Calculated properties

rev-vdW-DF2 predicts that solid Zn4(OtBu)4(Et)4 (molecular crystal, space group P-1, 2 formula units per primitive cell, an ordered model of a disordered crystal) has a mean distance between bonded zinc and carbon atoms of 1.977 Å, a mean distance between bonded zinc and oxygen atoms of 2.099 Å, a shortest H···H contact between neighboring molecules of 2.19 Å, a shortest intermolecular C···H distance of 2.79 Å and a shortest C···C contact between neighboring molecules of 3.47 Å.
PBE0-D3(BJ)//ωB97X-D3(BJ) gives fragmentation of the vapor-phase pyridine complex MoO2Cl2(C5H5N) on electron capture into O⁻ and MoOCl2(C5H5N) (py: pyridine) (remark: not checked against measurements; a ground state's spin is unsure) a thermochemical reaction threshold ΔE(0 K) of 3.94 eV.
HSE06 on r2SCAN geometries predicts that an In atom (neighbours O at 2.13, 2.15, 2.15, 2.21 and 2.37 Å; nearest metal Ga at 3.00 Å; 5.47 Å from the defect) at an O vacancy holding one H (charge 0; as H on metal; the missing O was bonded to 2 Ga and 1 Zn; nearest metals Ga at 1.7 Å, Ga at 1.8 Å, Zn at 3.1 Å, Zn at 3.4 Å and In at 3.8 Å) in reduced-density amorphous InGaZnO4 (ρ = 5.24 g cm⁻³) (remark: a learned potential made the glass; this form is never the stable one in HSE06) has a s-orbital spin population in the atom's PAW sphere of 0.001 electrons, a p-orbital spin population in the atom's PAW sphere of 0.000 electrons and an on-site d spin population (PAW sphere) of 0.000 electrons.
r2SCAN+rVV10 gives one Rh atom on free-standing graphene with a 21.8° tilt boundary of pentagons and heptagons (at the transition state for passing through) a normal distance to the central plane of the 2D layer of 0.01 Å, a Bader charge on the Rh atom of 0.60 e, an atomic moment of rhodium by Hirshfeld analysis of 0.34 μ_B, a net spin moment of 1 μ_B, a d_min(Rh–C) of 1.83 Å and an energy penalty for distorting the sheet of 10.14 eV.
harmonic transition-state theory on optB88-vdW//rev-vdW-DF2 predicts that *CH2NH → *CH2N + *H on the Al/Ir-terminated IrAl(110) facet (remark: the same calculation in rev-vdW-DF2 missed its lab check on barriers) has a log10 k_fwd (s⁻¹) at 200 °C of 2.7, a log10 k_fwd (s⁻¹) at 300 °C of 4.6, a log10 k_fwd (s⁻¹) at 400 °C of 5.9, a log10 of the backward rate constant in site⁻¹ s⁻¹ at 300 °C and unit coverages of 0.1 and a log10 of the reactive sticking coefficient at 300 °C of -0.4.
ωB97M-V//ωB97X-D3(BJ) predicts that gaseous BMe2(OMe) (name: methoxydimethylborane) has an energy of the relaxed cation relative to the cation at the neutral geometry of -0.73 eV.
RPBE-D3//r2SCAN+rVV10 gives InMe3 adsorbed on Si(100)-(2×1), with one OH and one H on each dimer, and every OH on the same side of the row (molecularly adsorbed at 0.85 per nm²) (remark: not checked against measurements) an electronic adsorption energy ΔE_ads, exothermic negative of -0.67 eV.
rev-vdW-DF2 gives the reaction SiF3I* → SiF2I* + F* on Si-terminated Mo3Si(110) (remark: this method missed its lab check; DFT didn't follow the whole path) an E_a from the adsorbed reactant of 0.85 eV and a saddle-point energy with respect to the gaseous reactant of 0.35 eV.
PBE0-D3(BJ)//ωB97X-D3(BJ) predicts that e + SiBr2 → Br + SiBr+ + 2e (dissociative ionization, gas phase) (remark: not checked against measurements) has a thermochemical reaction threshold ΔE(0 K) of 11.08 eV.
HSE06 ΔSCF on r2SCAN+rVV10 geometries gives a C atom (bonded to H, N and C; one of 2 alike) of intact adsorbed pyridine on clean AlN(10-10) surface (coverage = 1.08/nm2) (remark: not checked against measurements; less sure, as electrons probably drifted into a level that the hole pulls down) a core-level C 1s binding-energy shift (relative to C bonded to H, N and C in gaseous pyridine) of -0.04 eV.
PBE0-D3(BJ)/SMD//B3LYP-D4 predicts that aqueous Si-N scission with HF2⁻ as the etching species (Si(CH3)(NH2)2-NHSiH3 cluster for SiCN) (associative attack at 1 molar etchant, with 3 more water molecules included explicitly) (remark: this method missed its lab check; the change with temperature is unreliable; probably overstates the barrier, as another protonated group would leave first; ωB97M-V's Si-N barriers are far below those from measured etch rates) has a log10 of the Eyring rate constant per bond (s⁻¹) at 80 °C and 1 M etchant of 2.3.
rev-vdW-DF2 on r2SCAN+rVV10 geometries predicts that single V atom on freestanding pristine monolayer WS2 in the 1H phase (remark: the same calculation in r2SCAN+rVV10 missed its lab check) has a penetration transition-state energy vs. free atom of 0.58 eV.